## Cr₂P₄RhRu (Pm)
GGA-PBEsol results
remark: not the ground state
DOS near EF (about ±0.4 eV): 0.688 states/eV per atom
spin polarisation in the vicinity of the Fermi level: -3.68 %
Hill shear modulus: 106.2 GPa
Hill-averaged Young's modulus: 268.7 GPa
maximum phonon frequency at Γ (simulation cell): 440.6 cm-1
max. atomic spin moment ms: 0.812 μ_B

## Ta3NbTi2C6 (P3m1)
HSE results
DOS near EF (about ±0.4 eV): 0.270 states/eV per atom

## SnTe₅Tl₂ (Fmmm), Bi-on-Te substitution (4-fold site), 1 in 20
r²SCAN results
calculated energy gap between occupied and unoccupied states: 0.000 eV

## Mo₅TiV₆ (Cmmm), (010) slab, 6.5 Å film
r²SCAN results
work function: 4.80 eV

## Ag₇Al (I4/mmm)
EAM (force field) results
remark: without LO-TO splitting
highest phonon wavenumber at q = 0 (without LO–TO splitting): 223 cm-1

## famatinite Cu₃S₄Sb
r²SCAN results
DOS near EF (about ±0.4 eV): 0.242 states/eV per atom

## Mn₃O₈Te (C2/m), neutral O vacancy (site 2 of 3), 36-atom cell
HSE results
remark: not the ground state
DOS near EF (about ±0.4 eV): 0.028 states/eV per atom
spin polarisation in the vicinity of the Fermi level: 100 %
net magnetic moment of the simulation cell (spin only): 33 μ_B
max. atomic spin moment ms: 3.548 μ_B

## Ag₂Ca₃ (P4/mbm), (100) slab, 8.0 Å film
HSE results
remark: doubtful: it includes the strain energy of another functional's geometry
surface energy per unit area: 0.65 J m-2